{"compound": "WTiO5", "space_group": "Pmc21, #26", "system": "biaxial ε_∥ = +2%, (001) plane", "method": "DFT (r2SCAN)", "remark": "doubtful", "orientationally averaged effective hole mass (harmonic average) [m₀]": 4.179}